Compound	Symmetry	Method	Formation energy [eV/atom]
LiAg2VO4	Pmn21	r2SCAN+rVV10	-1.68
tetragonal RbKYTaO<sub>5</sub>	#129	r²SCAN	-2.93
LuScF6	Fm-3m	r2SCAN0	-4.43
cubic Ba<sub>3</sub>Mg<sub>3</sub>Bi<sub>4</sub>	#220	r2SCAN+rVV10	-0.72
orthorhombic Sb<sub>2</sub>Si<sub>2</sub>O<sub>7</sub>	#44	HSE06	-2.14
CaCo2P2	I4/mmm	r²SCAN	-0.86
Ti5As6	P-31c	r²SCAN	-0.92
orthorhombic NpMnB<sub>4</sub>	#65	r²SCAN	-0.57
orthorhombic YAu<sub>6</sub>In	#25	PBE	-0.40
rhombohedral MgMn<sub>4</sub>Ni<sub>4</sub>Pt	#166	r²SCAN	-0.34
orthorhombic Mg(BF<sub>4</sub>)F	#36	r2SCAN+U	-3.39
monoclinic PdGa<sub>2</sub>I<sub>8</sub>	#12	rev-vdW-DF2	-0.38